orthorhombic CaNi5Al7 (Imm2, no. 44), neutral antisite Ca on the Al sublattice (CaAl) (next to 5 Al, 2 Ca and 5 Ni), 26-atom cell | HSE03 | density of states N(E) averaged over approximately EF ± 0.4 eV: 0.369 states/eV per atom
LiTcF6 (Fm-3m), neutral Li-on-Tc antisite, 32-atom cell | DFT-r2SCAN | average displacement of first-nearest-neighbor atoms away from the defect site: 0.172 Å | maximum host-atom displacement: 0.172 Å
Ti3V2C5, thin film exposing the (010) face, about 8 Å thick, with Cr for the outermost Ti | BLYP | magnetic moment: 0.11 μB/atom
triclinic InGa3AlP5 (P1, no. 1) | r2SCANh | calculated max. energy gap near EF: 2.258 eV | calculated HOMO-LUMO gap: 2.258 eV
wurtzite BeO (P63mc), P substituting for O, 1 in 36 | DFT-PBEsol | substitutional energy: 10.86 eV
rhombohedral Ga3Al2N2As3 (R3m, no. 160), (11-20)-oriented surface, 5.5 Å film | DFT-r2SCAN | ionization potential: 5.30 eV
rhombohedral Al5P2AsSb2 (R3m, no. 160), (11-20)-oriented surface, 6.1 Å film | MACE-MPA-0 (machine-learned potential) | surface energy per unit area: 0.54 J m-2
L12 PdCu3 (Pm-3m, no. 221), substitutional Au impurity at the Pd site (AuPd), 1 in 8 | SG4 | substitutional energy: 0.04 eV
KMnCl3 (P21/m), neutral K vacancy, 30-atom cell, from the pure elements | DFT-HSE06 (remark: not the ground state; doubtful: it includes the strain energy of another functional's geometry) | defect formation enthalpy ΔHf: 5.15 eV
tetragonal MgIrZn2 (I4/mmm, no. 139), substitutional Pt impurity at the Ir site (PtIr), 1 in 9 | DFT-PBEsol | density of states N(E) averaged over approximately EF ± 0.4 eV: 0.341 states/eV per atom
orthorhombic SrCrMn2F8 (Cmmm, no. 65), (100)-oriented surface, 3.5 Å film | HSEsol (remark: not the ground state) | calculated VBM–CBM gap: 0.65 eV
orthorhombic Y2IrSi (Amm2, no. 38), (010)-oriented surface, 10.3 Å film | DFT-r2SCAN | density of states N(E) averaged over approximately EF ± 0.2 eV: 0.747 states/eV per atom
eta-TiNi3, (0001)-oriented surface, 14.4 Å film | DFT (LDA) | density of states N(E) averaged over approximately EF ± 0.2 eV: 0.605 states/eV per atom
rhombohedral HfTiNi2Si2 (R3m, no. 160) | MACE-MPA-0 (machine-learned potential) | lowest ω_opt(Γ) (< 0 if imaginary): 118.6 cm⁻¹
La2Te3MoO12 (Pnma), Sb substituting for Te (6-fold site), 1 in 12 | DFT-r2SCAN | substitutional energy: 0.24 eV
monoclinic La2Ni3Ga2 (P2_1/m, no. 11), substitutional In impurity at the Ga site (InGa), 1 in 8 | DFT-PBEsol | substitutional energy: 0.56 eV